DFT results

Calculations on ordered In₀.₂₅Al₀.₅Ga₀.₂₅P₀.₇₅Sb₀.₂₅ [P1] with SevenNet-l3i5 (machine-learned potential) yield a bulk modulus of 62 GPa.

With DFT-PBE, we obtain for ordered Ga₀.₅In₀.₅As₀.₅Sb₀.₅ [Pmm2] (+2% uniaxial strain along [010]) a calculated band gap of 0.00 eV.

With DFT (r2SCAN), we obtain for zirconium nitride [P6₃/mmc] (-0.5% biaxial strain in the (11-20) plane) (remark: doubtful) a mean Fermi velocity of 4.694 10⁵ m/s.

Calculations on Ga4P3As [Amm2] with GW (G0W0@PBE) yield a calculated smallest direct gap of 1.880 eV.